Crystal & Case & Theory & Remark & Result \\
\hline
HfSSe over SnS2 (Se, Hf and S planes from the bottom up) at the AbC AbC/AbC BcA midpoint stacking & bottom-up stacking notation, uppercase anions, strained into a commensurate 1×1 cell & HSE06-D3(BJ) on r2SCAN+rVV10 geometries & not checked against measurements; sensitive to the layer spacing, which this method didn't relax & energy relative to AbC AbC stacking 33.32 meV per unit cell \\
parallel bilayer of MgI2 midway between AbC AbC and AbC BcA stacking & atomic planes listed from the bottom, A/B/C for anions and a/b/c for cations & optB86b-vdW & not checked against measurements; sensitive to the choice of valence shells & energy relative to AbC AbC stacking 16.70 meV per unit cell; interlayer spacing between the facing atomic planes 3.635 Å \\
a parallel bilayer of MgBr2 on SnSe2 in AbC BcA stacking & sites lettered from the bottom, anions in capitals, strained to a common lattice & HSE06-D3(BJ) on r2SCAN+rVV10 geometries & not checked against measurements; sensitive to the layer spacing, which this method didn't relax & energy relative to AbC AbC stacking 5.89 meV per unit cell \\
ZrSSe over ZrSe2 (S, Zr and Se planes from the bottom up) at the AbC AbC/AbC BcA midpoint stacking & bottom-up stacking notation, uppercase anions, strained into a commensurate 1×1 cell & rev-vdW-DF2 & not checked against measurements; sensitive to the choice of valence shells & energy relative to AbC AbC stacking 30.18 meV per unit cell; interlayer spacing between the facing atomic planes 3.110 Å \\
SnSSe(Se-Sn-S)/PtSe2 in AbC BcA stacking, SnSSe on top and its atoms listed from the bottom & bottom-up stacking notation, uppercase anions, strained into a commensurate 1×1 cell & rev-vdW-DF2 & not checked against measurements; sensitive to the choice of valence shells & energy relative to AbC AbC stacking -3.29 meV per unit cell; interlayer spacing between the facing atomic planes 2.898 Å \\
HfSSe/HfSe2 heterobilayer (top/bottom) in AbC/CaB stacking, upper layer S-Hf-Se bottom to top & bottom-up stacking notation, uppercase anions, strained into a commensurate 1×1 cell & rev-vdW-DF2 & not checked against measurements; sensitive to the choice of valence shells & energy relative to AbC AbC stacking 79.73 meV per unit cell; interlayer spacing between the facing atomic planes 3.563 Å \\
HfSSe over ZrS2 (Se, Hf and S planes from the bottom up) at the AbC AbC/AbC BcA midpoint stacking & bottom-up stacking notation, uppercase anions, strained into a commensurate 1×1 cell & optB86b-vdW & not checked against measurements; sensitive to the choice of valence shells & energy relative to AbC AbC stacking 28.26 meV per unit cell; interlayer spacing between the facing atomic planes 3.138 Å \\
AbC CaB-derived PtSSe/PtSe2 bilayer with the upper PtSSe layer translated by 7/12 of the long diagonal, S-Pt-Se from the bottom & heterostructure strained to a common lattice, labels start at the bottom plane, capital letters mark anions, AbC AbC stacking sits at 1/3 & r2SCAN+rVV10 & not checked against measurements & energy relative to AbC AbC stacking 38.80 meV per unit cell; interlayer spacing between the facing atomic planes 3.101 Å; electrostatic potential step (vacuum above minus below) 556.9 mV \\
HfSSe(Se-Hf-S)/HfS2 in AbC BcA stacking, HfSSe on top and its atoms listed from the bottom & bottom-up stacking notation, uppercase anions, strained into a commensurate 1×1 cell & optB86b-vdW & not checked against measurements; sensitive to the choice of valence shells & energy relative to AbC AbC stacking 25.94 meV per unit cell; interlayer spacing between the facing atomic planes 3.149 Å \\
PtSSe(S-Pt-Se)/PtS2 in AbC BcA stacking, PtSSe on top and its atoms listed from the bottom & bottom-up stacking notation, uppercase anions, strained into a commensurate 1×1 cell & optB86b-vdW & not checked against measurements; sensitive to the choice of valence shells & energy relative to AbC AbC stacking 61.44 meV per unit cell; interlayer spacing between the facing atomic planes 2.974 Å \\
AbC CaB-derived ZrSSe/ZrS2 bilayer with the upper ZrSSe layer translated by 7/12 of the long diagonal, Se-Zr-S from the bottom & heterostructure strained to a common lattice, labels start at the bottom plane, capital letters mark anions, AbC AbC stacking sits at 1/3 & r2SCAN+rVV10 & not checked against measurements & energy relative to AbC AbC stacking 26.69 meV per unit cell; interlayer spacing between the facing atomic planes 3.216 Å; electrostatic potential step (vacuum above minus below) 74.8 mV \\
a bilayer of ZrSSe (S-Zr-Se from the bottom) on HfSe2 in AbC BcA stacking & sites lettered from the bottom, anions in capitals, strained to a common lattice & optB86b-vdW & not checked against measurements; sensitive to the choice of valence shells & energy relative to AbC AbC stacking 29.64 meV per unit cell; interlayer spacing between the facing atomic planes 3.132 Å \\
AbC CaB-derived SnSSe/SnSe2 bilayer with the upper SnSSe layer translated by 1/6 of the long diagonal, S-Sn-Se from the bottom & heterostructure strained to a common lattice, labels start at the bottom plane, capital letters mark anions, AbC AbC stacking sits at 1/3 & r2SCAN+rVV10 & not checked against measurements & energy relative to AbC AbC stacking 55.81 meV per unit cell; interlayer spacing between the facing atomic planes 3.505 Å; electrostatic potential step (vacuum above minus below) 282.2 mV \\